When gaseous Se(SiH3)Cl (name: chloro(silyl)selenium) is calculated with ωB97X-D3(BJ), the internuclear separation R(Se–Si) is 2.274 Å, the internuclear separation R(Se–Cl) is 2.168 Å and the bond angle ∠(Cl–Se–Si) is 93 degrees. When the gas-phase protolysis Rh(CH2CHCH2)3 + HN(CH3)2 → Rh(CH2CHCH2)2(N(CH3)2) + CH3CHCH2 is calculated with PW6B95-D3(BJ)//ωB97X-D3(BJ) (remark: the same calculation in ωB97M-V missed its lab check on activation energies), the enthalpy of activation at 298 K (singlet pathway, from separated reactants) is 76.6 kJ mol⁻¹. We ran HSE06-D3(BJ)//r2SCAN+rVV10 on (cyclopentadienyl)tris(dimethylamido)hafnium adsorbed on a full inhibitor layer of 2,2,6,6-tetramethyl-3,5-heptanedione (enol) (bound by Hthd + NH2* → C11H19O2* + NH3; 1.7 per nm²) on amorphous Si<sub>3</sub>N<sub>4</sub> surface with 4.3 NH<sub>2</sub> nm⁻² and 4.3 NH nm⁻² (cell footprint 1.16 nm²) (remark: not checked against measurements; one patch of a glass that a learned potential made; the slab has a lower form) and found that its adsorption energy of the intact molecule, negative when bound is -0.75 eV. We ran transition-state theory on HSE06-D3(BJ)//r2SCAN+rVV10 on the reaction AsH3(g) → AsH2* + H* (dissociative adsorption) at the two atoms of one dimer (bare Si and bare Si) on clean Si0.75Ge0.25(001)-2×1, strained to the lattice of Si (−1.0%) (2.36 nm² cell) (remark: r2SCAN+rVV10 missed its lab check on barriers; one random arrangement of the alloy) and found that its log10 of the reaction rate per free site in s⁻¹ from the gas at 1 Torr and 800 °C is 4.5, its log10 of the reaction rate per free site in s⁻¹ from the gas at 1 Torr and 1000 °C is 4.3, its log10(k/s⁻¹) from the adsorbed state at 400 °C is 7.7, its log10(k/s⁻¹) from the adsorbed state at 600 °C is 8.8, its log10(k/s⁻¹) from the adsorbed state at 800 °C is 9.5 and its log10(k/s⁻¹) from the adsorbed state at 1000 °C is 10.0. When the reaction CO* → C* + O* on Al/Ni-terminated NiAl(110) precovered with 8.5 CO per nm² (0.94 nm² of surface per periodic cell) is calculated with harmonic transition-state theory on r2SCAN+rVV10//rev-vdW-DF2 (remark: the same calculation in rev-vdW-DF2 missed its lab check on clean surfaces' barriers; the surface itself rearranges; the barrier may be too high, as the path starts above the reactants' lowest state; the saddle has no imaginary mode on a rigid slab; the saddle is mainly another motion than the bond's breaking), the log10 of the reverse rate constant in s⁻¹ at 300 °C, per site at unit coverages is -4.2. We ran r²SCAN on RhAl (CsCl prototype), Σ5 (310)[001] symmetric tilt grain boundary, interstitial F (areal solute density 1/0.84 nm⁻²) (remark: not checked against measurements) and found that its Rice-Wang embrittlement energy per solute atom, signed negative for embrittlers and positive for cohesion enhancers, solute at its lowest-energy site on either fracture surface is -2.24 eV, its work of separation with solute minus that without, per area (solute at the most stable site of either fracture surface) is -0.43 J m⁻² and its free surface segregation energy E<sub>seg</sub> (bulk RhAl interstitial reference, solute in its lowest-energy site on either fracture surface, exothermic negative) is -5.44 eV. When electron-impact ion-pair formation from gas-phase GeH(NH<sub>2</sub>) yielding GeH⁺ and NH<sub>2</sub>⁻ is calculated with r2SCAN-D4//ωB97X-D3(BJ) (remark: not checked against measurements), the E<sub>th</sub> (thermochemical, 0 K) is 11.12 eV. When the reaction Ru(tmm)(CO)3 → Ru(tmm)(CO)2* + CO* (Ru(tmm)(CO)3 = tricarbonyl(trimethylenemethane)ruthenium) at a full inhibitor layer of ethanol (bound by EtOH → C2H5O* + ½ H2; 4.2 per nm²), less one molecule per cell, on bare platinum(111) (cell footprint 1.67 nm²) is calculated with r2SCAN+rVV10, the TS bond length of the reacting Ru–C pair is 2.55 Å, the TS bond length of the reacting Ru–Pt pair is 2.66 Å and the TS bond length of the reacting C–Pt pair is 2.02 Å. We ran r²SCAN on an O atom (bonded to 1 In, 1 Ga and 2 Zn; 3.37 Å from the defect) at an O vacancy (charge 0; the missing O was bonded to 1 In, 1 Ga and 1 Zn; nearest metals In at 1.4 Å, Ga at 1.6 Å, Zn at 2.3 Å, Zn at 2.8 Å and Zn at 3.0 Å) in non-crystalline InGaZnO<sub>4</sub> (remark: not checked against measurements; a learned potential made the glass; with the core hole its sign may differ) and found that its O 1s binding energy shift in the initial-state approximation, relative to the O mean in the pristine film is 0.41 eV and its initial-state oxygen 1s core-electron binding energy minus that of the same atom without the defect is 0.15 eV. We ran r2SCAN+rVV10 on one Ar atom in glassy SiO<sub>2</sub> (lowest-energy site in one cell, centered 3.28 Å from the nearest atom of the pristine glass, shortest contact Ar–O 3.30 Å) (remark: not checked against measurements; a learned potential made the glass) and found that its dissolution energy (referenced to the free gas, negative if favorable) is -0.29 eV and its zero-point energy (ZPE) contribution to the energy of solution is 0.01 eV. When non-crystalline W<sub>54</sub>Si<sub>36</sub>N<sub>10</sub> (liquid-quenched, without atomic vibrations) is calculated with LDA + Kubo-Greenwood on PBEsol geometries (remark: the same calculation in r2SCAN missed its lab check on glasses; a learned potential made the glass), the residual resistivity ρ<sub>0</sub> is 192 μΩ-cm. When an I atom (bonded to Si, and to Ru of the surface) of intact adsorbed SiH2I2 on Ru(0001)-p(2×2)-O (θ = 1/4, hcp sites) (adsorption density 0.99 nm⁻²) is calculated with PBEsol ΔSCF on r2SCAN+rVV10 geometries (remark: not checked against measurements; at best metastable, as a reacted form is lower), the ΔE<sub>B</sub>(I 3d5/2) relative to Si-bonded I in SiH<sub>2</sub>I<sub>2</sub> gas with the surface's pre-adsorption work function added is -1.92 eV. We ran HSE06 on interstitial H next to interstitial O in α-Al2O3 in R-3c (charge 0, spin 1/2, about C1 symmetry, nucleus: Al with 6 O at 1.80 to 2.24 Å, 1.8 Å from the atom with the most spin) (remark: this charge is never the stable one) and found that its ²⁷Al C<sub>Q</sub> is 7.94 MHz, its electric field gradient asymmetry parameter is 0.80, its local spin population from Voronoi analysis is -0.006 electrons, its PAW-sphere s spin population of the atom is -0.002 electrons, its p-projected spin magnetization within the atom's PAW sphere is -0.004 electrons and its d-projected spin magnetization within the atom's PAW sphere is -0.001 electrons. When the reaction SiHOCH(CH2N(CH3)2)(CH3)* → SiOCH(CH2N(CH3)2)(CH3)* + H* on Ni/Si-terminated NiSi(010) (axes b < a < c) is calculated with optB88-vdW//rev-vdW-DF2 (remark: not checked against measurements), the reaction energy for separately adsorbed reactants and products is -0.20 eV. When the gas-phase dissociative ionization e⁻ + SiF(OH)3 → SiF(OH)2 + OH⁺ + 2 e⁻ is calculated with ωB97M-V//ωB97X-D3(BJ) (remark: not checked against measurements), the E<sub>th</sub> (thermochemical, 0 K) is 18.89 eV. When the polar Pca2₁ phase of ZrO<sub>2</sub> with 6.25 cat.% Y and compensating vacancies on 1.56% of O sites ((001)-oriented film, ε = +3% (biaxial), one Zr<sub>30</sub>Y<sub>2</sub>O<sub>63</sub> special quasirandom structure, monodomain, x1 along the long cell axis, x3 along P referenced to fluorite) is calculated with PBEsol (remark: not checked against measurements), the elastic constant C<sub>44</sub> is 68 GPa, the elastic constant C<sub>55</sub> is 37 GPa and the elastic constant C<sub>66</sub> is 71 GPa. We ran HSE06 on S on Ge's site in free-standing monolayer GeS (puckered) (remark: an unsure charge correction; a charge is only barely stable; such values missed their lab check) and found that its trap level E<sub>t</sub> − E<sub>v</sub> (2+/+) is 0.10 eV, its trap depth E<sub>c</sub> − E<sub>t</sub> (2+/+) is 2.36 eV and its ε(+2/+1) − E<sub>vac</sub> is -5.49 eV. When wurtzite GaN containing 33.3 at.% yttrium relative to total cations ((0001) film, -1% biaxial strain, Ga<sub>32</sub>Y<sub>16</sub>N<sub>48</sub> SQS cell, homogeneous polarization switching via the h-BN-like structure) is calculated with HSE06 on r2SCAN+rVV10 geometries (remark: not checked against measurements), the energy barrier for polarization reversal is 362.9 meV per formula unit. When the point defect C<sub>Al</sub> in YAG (Y<sub>3</sub>Al<sub>5</sub>O<sub>12</sub>) (Wyckoff 24d, CN = 4 (O), d<sub>avg</sub> = 1.77 Å) is calculated with r2SCAN with HSE06 band edges (remark: this method missed its lab check on levels), the 0–0 transition energy for hole capture starting from charge state -1 is 4.70 eV, the Franck-Condon shift d<sub>FC</sub> for capture of a hole by a center of charge -1 is 2.68 eV, the mean phonon energy of the q → q + 1 hole-capture transition with q = -1 is 62 meV, the lower bound on the HR factor for hole capture at charge -1 is 43.4, the classical activation energy for non-radiative capture of a hole by the defect with charge -1 is 0.38 eV and the photoluminescence linewidth at 300 K for recombination of a valence-band hole with the defect in charge state -1 is 1.05 eV. When an O atom (bonded to 2 In and 2 Zn at 1.98 to 2.25 Å) in amorphous multicomponent oxide with In, Ga and Zn cations in a mole ratio of 4:2:3 (pristine, quenched model 6) is calculated with LAK on r2SCAN geometries (remark: such values missed their lab check; a learned potential made the glass), the ¹⁷O QCC (C_Q) is 2.26 MHz. When the gas-phase dissociative ionization e⁻ + Sc(NCO)3 → Sc(NCO)2⁺ + NCO + 2 e⁻ is calculated with r2SCAN-D4//ωB97X-D3(BJ) (remark: not checked against measurements), the E<sub>th</sub> (thermochemical, 0 K) is 11.81 eV. We ran RPBE on r2SCAN geometries on vacancy-mediated migration of W in TaC in Fm-3m (substitutional on the Ta site, paired with V_Ta) (remark: not checked against measurements; activation energies built on it missed their lab check) and found that its E<sub>m</sub> (3D) is 4.87 eV and its peak energy of the highest impurity–vacancy exchange step, measured from the most strongly bound impurity–vacancy pair is 4.61 eV. When charge-compensated Ba-doped tetragonal Hf<sub>0.5</sub>Zr<sub>0.5</sub>O<sub>2</sub> (P42/nmc) with Ba on 6.25% of cation sites and vacancies on 3.12% of O sites (ε<sub>xx</sub> = ε<sub>yy</sub> = -2% referred to the polar phase's (001) plane, this phase's own lowest-energy orientation, one SQS realization, Hf<sub>15</sub>Zr<sub>15</sub>Ba<sub>2</sub>O<sub>62</sub>) is calculated with LDA (remark: not checked against measurements; the tetragonal cell is distorted, and is tetragonal only on average), the short lattice constant of the pseudocubic cell is 4.892 Å, the intermediate pseudocubic lattice parameter is 5.136 Å and the largest of the three pseudocubic cell lengths is 5.191 Å. When Al in the Σ = 5 (310) symmetric tilt boundary of fcc Ir, tilt axis [001] (sitting substitutionally on Ir positions, solute excess counted as 4.28 solute atoms per nm²) is calculated with r2SCAN + Landauer transport (remark: this method missed its lab check on pure metals' clean boundaries; may not be converged), the change in specific resistance relative to the clean grain boundary is 0.28 fΩ m², the ASR (area-specific resistance) is 1.07 fΩ m², the average reflection probability R is 68.6 % and the G/A (Landauer) is 0.6415 ×10¹⁵ S/m². We ran r²SCAN on an O atom (bonded to 1 In, 1 Ga and 2 Zn; 3.50 Å from the defect) at an O vacancy (charge +2; the missing O was bonded to 2 Ga and 1 Zn; nearest metals Zn at 2.2 Å, Ga at 2.3 Å, Ga at 2.6 Å, Zn at 3.3 Å and Zn at 3.5 Å) in amorphous multicomponent oxide with In, Ga and Zn cations in a mole ratio of 1:2:1 (remark: not checked against measurements; a learned potential made the glass; without the cell's charged background, about 0.2 eV higher per unit of positive charge; with the core hole its sign may differ) and found that its O 1s binding energy shift in the initial-state approximation, relative to the O mean in the pristine film is 0.14 eV and its initial-state oxygen 1s core-electron binding energy minus that of the same atom without the defect is 0.04 eV. When Ta in Im-3m (tensile axis ∥ [110], all other σ<sub>ij</sub> = 0) is calculated with r²SCAN (remark: past the first instability in r2SCAN), the d(Ta–Ta) (most elongated Ta–Ta bond, tensile strain ε = 25%) is 3.296 Å, the d(Ta–Ta) (most elongated Ta–Ta bond, tensile strain ε = 27.5%) is 3.347 Å, the d(Ta–Ta) (most elongated Ta–Ta bond, tensile strain ε = 30%) is 3.398 Å, the d(Ta–Ta) (most elongated Ta–Ta bond, tensile strain ε = 32.5%) is 3.448 Å, the d(Ta–Ta) (most elongated Ta–Ta bond, tensile strain ε = 35%) is 3.499 Å and the d(Ta–Ta) (most elongated Ta–Ta bond, tensile strain ε = 37.5%) is 3.550 Å. When the aqueous cleavage of the Si-N bond of Si(NH2)3-NHSi(CH3)3 (a cluster model of SiCN) by HF with H3O⁺ (3 further explicit waters, etchant at 1 mol/L, its parts already together, an alternative to the lowest path found, associative path) is calculated with LC-ωPBE-D3(BJ)/SMD//B3LYP-D4 (remark: this method missed its lab check; ωB97M-V's Si-N barriers are far below those from measured etch rates), the maximum Gibbs energy rise from the reactants or any minimum to a later transition state at 25 °C is 57.1 kJ mol⁻¹. When the reaction Hf(CF3COO)* + CF3COOH(g) → Hf(CF3COO)2* + H* (on O) at a top Hf atom (originally bonded to 6 O) on bare monoclinic HfO2(-111) (1.31 nm² cell) is calculated with RPBE//r2SCAN+rVV10 (remark: not checked against measurements; a state may be metastable), the ΔE<sub>uptake</sub> of the ligand is -0.46 eV. We ran r2SCAN ΔSCF on r2SCAN+rVV10 geometries on a C atom (bonded to O and Co, and to 2 Ru and Al of the surface; one of 3 alike) of intact adsorbed dicobalt hexacarbonyl tert-butylacetylene on bare, unpassivated (110) RuAl (adsorption density 1.00 nm⁻²) (remark: not checked against measurements; at best metastable, as a reacted form is lower) and found that its core-level C 1s binding-energy shift (relative to C bonded to O and Co in gaseous CCTBA, after adding the adsorbate-free surface's work function) is -3.12 eV, its initial-state part of the C 1s shift (relative to C bonded to O and Co in gaseous CCTBA, after adding the adsorbate-free surface's work function) is 0.00 eV and its final-state (screening) part of the C 1s shift (relative to C bonded to O and Co in gaseous CCTBA, after adding the adsorbate-free surface's work function) is -3.12 eV. When the reaction Ti-O + H2O → Ti-OH + H-O of one molecule with one Ti-O bond in glassy SrTiO<sub>3</sub> (for one 1.8 Å Ti–O bond chosen for a low-energy transition state, attacked Ti bonded to 5 O, leaving O bonded to 1 Ti and 3 Sr at 94°, 105° and 156° to that bond) is calculated with r2SCAN on r2SCAN+rVV10 geometries (remark: the same calculation in r2SCAN+rVV10 missed its lab check on reaction energies; a learned potential made the glass; other bonds change too; the search is unsure in glasses with a metal; the molecule splits at another bond first; the attacked bond doesn't fully break), the ΔE<sub>rxn</sub> (vs. free molecule + empty glass, negative = favourable) is -0.75 eV. When the CH<sub>2</sub>CHCHCO/Rh(211) adsorption system is calculated with detailed balance with unit sticking on optB88-vdW//rev-vdW-DF2 (remark: the same calculation in rev-vdW-DF2 missed its lab check on binding energies), the log₁₀ of the desorption rate coefficient in s⁻¹ at 200 °C is -12.9, the log₁₀ of the desorption rate coefficient in s⁻¹ at 300 °C is -7.3 and the log₁₀ of the desorption rate coefficient in s⁻¹ at 400 °C is -3.4. When wurtzite Al0.83Sc0.17N with Y on 2.08% of the cation sites (stress-free, one quasi-random Al39Sc8YN48 cell, uniform polarization reversal through the layered hexagonal structure) is calculated with r²SCAN (remark: the same calculation in r2SCAN+rVV10 missed its lab check; real films switch at far lower fields), the intrinsic switching field from the maximum slope of the energy path, forward is 22.0 MV/cm and the E<sub>c</sub>,int from the path's maximum slope, backward direction is 22.3 MV/cm.